Compound, Space group, Theory, Result
Mo3B2, Immm, r2SCAN, ρλ figure of merit along the worst transport axis 13.0 ×10⁻¹⁶ Ω m²
PdAuIn2, "P-3m1, No. 164", r2SCAN, ρλ figure of merit along the worst transport axis 16.6 ×10⁻¹⁶ Ω m²
V7Mo3Cr2, "I4/mmm, No. 139", r2SCAN, ρλ figure of merit along the worst transport axis 14.5 ×10⁻¹⁶ Ω m²; transport spin polarization 10 %
Y3Pt2Ge3, "Cmcm, No. 63", r2SCAN, ρλ figure of merit along the worst transport axis 54.2 ×10⁻¹⁶ Ω m²
MnPd4Ag, "Pmmm, No. 47", r2SCAN, ρλ figure of merit along the worst transport axis 19.6 ×10⁻¹⁶ Ω m²
SrMgSn6, Amm2, r2SCAN, ρλ figure of merit along the worst transport axis 26.4 ×10⁻¹⁶ Ω m²
PdAg4Au5, "P-1, No. 2", r2SCAN, ρλ figure of merit along the worst transport axis 11.0 ×10⁻¹⁶ Ω m²
Nb6RhPt5, "Immm, No. 71", r2SCAN, ρλ figure of merit along the worst transport axis 9.81 ×10⁻¹⁶ Ω m²
ScPd, "Pnma, No. 62", r2SCAN, ρλ figure of merit along the worst transport axis 25.7 ×10⁻¹⁶ Ω m²
YCo2Ga, "Pmma, No. 51", r2SCAN, ρλ figure of merit along the worst transport axis 77.1 ×10⁻¹⁶ Ω m²
La2ScGe2, "P4/mbm, No. 127", r2SCAN, ρλ figure of merit along the worst transport axis 52.0 ×10⁻¹⁶ Ω m²; transport spin polarization 17 %
Y4Te3S, Cmmm, r2SCAN+rVV10, ρλ figure of merit along the worst transport axis 69.0 ×10⁻¹⁶ Ω m²